## Nb1 Se2 [P6₃/mmc], Sc-for-Nb substitution (Sc_Nb) (site 2 of 2), site fraction 1/12
r²SCAN+D3(BJ) results
ΔE_sub: -0.81 eV

## Sr4Nb3SbO14 [Cm]
LAK results
remark: doubtful: it includes the strain energy of another functional's geometry
ΔHf: -2.97 eV/atom

## Cu2 Ni3 Pt2 Rh1 [C2/m]
DFT (LDA) results
N(E) within ~0.4 eV of EF: 1.437 states/eV per atom

## Pd3AsSe [C2/m], (001) surface, 12.8 Å film
HSE03 results
remark: doubtful: it includes the strain energy of another functional's geometry
surface energy per unit area: 0.45 J m⁻²

## Al2 C2 Ti3 W1 [P3m1]
DFT-HSE06 results
remark: doubtful: it includes the strain energy of another functional's geometry
ΔHf: -0.70 eV/atom

## In6 Y1 Zr5 [Immm]
DFT-r2SCAN results
lattice parameter a: 4.520 Å
length of lattice vector b: 8.880 Å
unit-cell edge length c: 13.50 Å
ρ: 7.565 g/cm3
mean nearest-neighbor separation: 3.115 Å
shortest interatomic contact: 3.085 Å

## Al2 Ga1 N3 [Cc]
GW (G0W0@HSE06) results
median optical transition energy: 10.55 eV

## Al1 Mg2 Pt3 [Cmmm]
DFT-PBEsol results
average volume per atom: 15.0 Å³/atom

## Si2 Ta1 [P3₂12], Sn-for-Ta substitution (Sn_Ta), site fraction 1/9
DFT (LDA) results
remark: doubtful: it includes the strain energy of another functional's geometry
ΔE_sub: 5.24 eV

## Bi3 In1 Te4 [I4/mmm], (100) facet, slab thickness = 16.0 Å
r²SCAN+D4 results
remark: doubtful
N(E) within ~0.2 eV of EF: 0.470 states/eV per atom

## Ba1 Ru1 Y3, (001)-oriented film, ca. 13 Å thick, in the ordered crystal's own setting, outermost Ba sites occupied by Sr
DFT-HSE06 results
N(E) within ~0.2 eV of EF: 0.601 states/eV per atom
degree of spin polarisation around EF: 17.03 %
largest on-site spin moment: 0.148 μB

## Co3 Ge3 Pd1 Si1 [Cm], (010) facet, slab thickness = 8.9 Å
DFT-r2SCAN results
work function φ: 4.76 eV